Simulation summary

- Sn2PtSe2S4 [No. 8]: GW (G0W0 from r2SCAN) theoretical E_g 1.8 eV